amorphous indium zinc oxide with an atomic In:Zn ratio of 2:1, In atom (bonded to 5 O; to 6 O without the defect; 2.24 Å from the defect) at an O vacancy holding one H (charge -1; as H on metal; the missing O was bonded to 3 In and 1 Zn; nearest metals Zn at 1.8 Å, In at 1.8 Å, In at 2.2 Å, Zn at 2.9 Å and In at 3.2 Å)
functional: r2SCAN
remark: such values missed their lab check, which had only other elements; a learned potential made the glass; it may ionize in a larger cell; metals trap two of the electrons, and in HSE06 such forms are almost never as stable as charge +1
¹¹⁵In nuclear quadrupole coupling constant (C_Q): 261 MHz
electric field gradient asymmetry parameter: 0.63

isolated neutral K–Te diatomic system, most stable electronic state found, E = 0 for the dissociated atoms
functional: scalar-relativistic Hartree-Fock
remark: not checked against measurements
E_int at R = 0.25 Å: 10217.4 eV
E_int at R = 0.3 Å: 6729.6 eV
E_int at R = 0.35 Å: 4543.2 eV
E_int at R = 0.4 Å: 3197.8 eV
E_int at R = 0.45 Å: 2332.0 eV
E_int at R = 0.5 Å: 1753.7 eV

*W(CH3)2 → *W(CH2)(CH3) + *H on t-WSi2(112) (tetragonal phase, Si-terminated)
functional: r²SCAN+rVV10//rev-vdW-DF2
remark: this method puts whole depositions too far uphill
surface reaction energy ΔE, each adsorbate in its own cell: -0.32 eV

the reaction SiH3Cl* → SiH3* + Cl* on Si-terminated tetragonal MoSi2(112) precovered with 12.1 O per nm², 1.24 nm² cell
functional: r²SCAN+rVV10//rev-vdW-DF2
remark: the same calculation in rev-vdW-DF2 missed its lab check on clean surfaces' barriers; the surface itself rearranges; the layer has a lower arrangement that the search missed; may include a further rebuilding of the surface
Ea from the adsorbed reactant: 1.34 eV
reverse Ea relative to isolated adsorbed products: 1.52 eV

C diffusion along the coincidence interface of Rh(111) with O-terminated α-quartz SiO2(0001), near-coincidence 13:4 cell, rotated through 13.9°, SiO2 layer under -1.5% and -1.5% in-plane strain
functional: r2SCAN
remark: this method missed its lab check; an idealized interface
Em of interstitial C along [-101]: 1.15 eV
Em of interstitial C along [1-21]: 1.15 eV

amorphous phase of InGaZnO4 (270 K/ps quench), O atom (bonded to 1 In, 2 Ga and 1 Zn at 1.91 to 2.34 Å), sample 4, generated by quenching, no defect introduced
functional: r²SCAN with semicore states
remark: such values missed their lab check; a learned potential made the glass
¹⁷O quadrupolar coupling constant C_Q: 2.33 MHz

dissociation of adsorbed CH3CO into adsorbed CH3C and O on Ni(111)
functional: rev-vdW-DF2
remark: not checked against measurements
surface reaction energy ΔE, each adsorbate in its own cell: -0.52 eV

bare AlN(10-10), band of the symmetric Si-C stretch of CH3 bonded to Si (mixed with the skeletal bend at Al bonded to four N; one mode per cell) at the reacting site after the step SiMe3(NMe2) → SiMe3* + NMe2*, cell covering 0.9 square nanometres
functional: rev-vdW-DF2
remark: the product may have lower forms
band position (harmonic approximation): 627 1/cm

dried amorphous SiO2, with strained, exposed Si and 1.4 free OH per nm², reaction O-H* + Hf(NMe2)4 → O-Hf(NMe2)3* + HNMe2 (Hf(NMe2)4 = tetrakis(dimethylamido)hafnium) at a full inhibitor layer of butanethiol (bound by BuSH → C4H9S* + H*; 0.7 per nm²), 1.45 nm² cell, gas at 10 Pa
functional: transition-state theory on r²SCAN+rVV10
remark: not checked against measurements; from a constrained structure, not a true saddle; one patch of a glass that a learned potential made; the slab has a lower form; with estimated vibrations
Arrhenius parameter Ea for the rate constant from the adsorbed state at 250 °C: 1.11 eV
base-10 logarithm of the Arrhenius A factor for reaction from the adsorbed precursor state in s⁻¹ at 250 °C: 13.1
log10 k_fwd (k_fwd in s⁻¹, adsorbed reactant) at 250 °C: 2.4
log10 of the reverse rate constant in s⁻¹ at 250 °C: 1.3
log10 γ (γ = reaction probability per collision) at 250 °C: -2.7

CCCHCHCHCC adsorbate on Mo(110)
functional: rev-vdW-DF2
remark: this method missed its lab check
E_f (vs. CH4(g), H2(g)): 5.81 eV

aqueous HBr, singlet
functional: ωB97M-V/SMD//B3LYP-D4 with 12 explicit outer waters
remark: a species often fell apart among outer waters
total intrinsic atomic orbital (IAO) charge on the outer waters: 0.00 e

the gas-phase dissociation CuCl(C2H4) → Cu(C2H4) + Cl
functional: B2GP-PLYP-D3(BJ)//ωB97X-D3(BJ)
remark: not checked against measurements
dissociation energy at 0 K: 5.18 eV

loss of one I atom from adsorbed SiClI to the Ni/Si-terminated NiSi(111) surface, leaving SiCl* and I*
functional: harmonic transition-state theory on rev-vdW-DF2
remark: this method missed its lab check on barriers; the saddle has no imaginary mode on a rigid slab; the surface itself rearranges; the barrier may be too low, as DFT didn't follow the whole path
lg(k_rev/s⁻¹) at 300 °C, site-normalised, unit coverages: 5.1

amorphous indium gallium oxide with an atomic In:Ga ratio of 1:1, O atom (neighbours Ga at 1.98 Å (which has 5 O), In at 2.11 Å (5 O), In at 2.31 Å (5 O), In at 2.33 Å (4 O); 2.78 Å from the defect) at an O vacancy (charge +1; the missing O was bonded to 2 In and 1 Ga; nearest metals In at 2.0 Å, In at 3.0 Å, Ga at 3.1 Å, Ga at 3.2 Å and Ga at 3.3 Å)
functional: HSE06 on r²SCAN geometries
remark: a learned potential made the glass; this form is never the stable one in HSE06
atomic s spin population ρs in the PAW sphere: 0.009 electrons
p-electron spin moment of the atom within its PAW sphere: 0.053 electrons

the (41-51) twin boundary in hcp Ru
functional: RPBE
remark: the same calculation in r2SCAN missed its lab check
specific grain boundary energy: 2.042 J/m2

polar o-ZrO2 co-doped with cation-site Sc (12.5%) and anion-site F (6.25%), no applied stress, random alloy modelled by one Zr28Sc4O60F4 SQS, single-domain, axis convention: 1 the longest axis, 3 parallel to P on the fluorite-referenced branch
functional: r²SCAN+rVV10
remark: not checked against measurements
elastic constant C11: 365 GPa
elastic constant C22: 371 GPa
elastic constant C33: 368 GPa
elastic constant C23: 123 GPa
elastic constant C13: 104 GPa
elastic constant C12: 140 GPa

reaction TaCl4(NSi2H6)(g) + e⁻ → TaCl4⁺(g) + NSi2H6(g) + 2e⁻
functional: B2GP-PLYP-D3(BJ)//ωB97X-D3(BJ)
remark: not checked against measurements
thermochemical threshold at 0 K: 11.26 eV

hydrogenated silicon nitride glass (SiN:H, H atomic fraction 20%) represented by Si44N62H26, reaction Si-N + H2S → Si-SH + H-N of one molecule with one Si-N bond, at one 1.79 Å bond picked for a low transition state, for a low product and as typical, with the attacked Si bonded to 1 H and 3 N, and the leaving N to 1 H and 2 Si at angles of 109° and 136° to the bond
functional: PBE0-D3(BJ) on r²SCAN+rVV10 geometries
remark: the glass is a bond-switching model
calculated electronic gap of the cell at k = 0 before the gas molecule enters: 6.19 eV
calculated Γ-point electronic gap of the cell in the initial state (molecule in place, not yet reacted): 6.03 eV
calculated transition-state band gap at Γ: 5.95 eV
calculated Eg (supercell, Γ, product state): 6.00 eV

gas-phase reaction TiF4 + H2O → TiF3(OH) + HF
functional: ωB97M(2)//PBE0-D3(BJ)
remark: not checked against measurements; the saddle lies below the separated products; the barrier from the reactants' complex may be much higher
enthalpy of activation at 298 K (one step, relative to separated reactants): 35.5 kJ mol⁻¹

bulk InP (F-43m) in which Sn substitutes for 6.25% of the In (N_Sn = 1.2×10²¹ cm⁻³), periodically arranged neutral impurities, cell dimensions from r2SCAN+rVV10 for the undoped crystal, no spin-orbit interaction
functional: r2SCAN
remark: the same calculation in HSE06 missed its lab check; the sampled k-points may miss some valleys
optical band gap widening (undoped host, same electron concentration, jellium background): 1.107 eV
electron effective mass from the plasma frequency (undoped host in jellium, same n): 0.300 m0
bare free-carrier plasmon energy of the impurity-free host with the same number of added electrons in jellium: 2.37 eV

bare Ir(111), O atom (bonded to 3 Ir of the surface) of reacted RuO4 (split into O3Ru (on Ir) and O (on Ir)), coverage 0.98 per nm²
functional: RPBE ΔSCF on r²SCAN+rVV10 geometries
remark: its lab check passed, but had no case like this; other products may be lower
EB(O 1s) (EF = 0, calibrated to one experimental line): 530.30 eV

the gas-phase dissociative ionization e⁻ + SbH2(NCO) → SbH2 + NCO⁺ + 2 e⁻
functional: PBE0-D3(BJ)//ωB97X-D3(BJ)
remark: not checked against measurements
thermochemical threshold at 0 K: 14.87 eV

diamond-cubic Ge (Fd-3m), Hf on Ge's site, neutral, Hf relaxed off the site, like an interstitial beside a vacancy, 1e20 defects/cm³
functional: HSE06 (partly with r²SCAN force constants) + T-matrix and Boltzmann transport
remark: the same calculation in r2SCAN missed its lab check; rough, as its electronic state depends on the k-points
κ_lat at 300 K with the defects modeled as pure mass disorder: 45.8 W/m-K
lattice thermal conductivity at 300 K with defect scattering from force-constant changes only: 18.0 W/m-K

α-Ga2O3 (R-3c), interstitial P
functional: DD-RSH-CAM
remark: a lower state may be missing; an unsure finite-size correction; the host's gap may be too wide; this method missed its lab check
(5+/3+) CTL above the VBM: 3.33 eV
(5+/3+) CTL below the CBM: 2.58 eV